With rev-vdW-DF2, we obtain for an interstitial N atom beneath the Ru(101̄0) surface (the most weakly bound atom of an adsorbed layer of 10.1 N atoms/nm² (7 per cell), with the others left on the surface, most stable site up to 2.15 Å deep) (remark: metastable, as a structure with another adatom moved lies lower) a maximum host displacement Δr_max due to all N atoms in the cell of 0.89 Å and a substrate deformation energy per supercell caused by all its N atoms of 3.09 eV.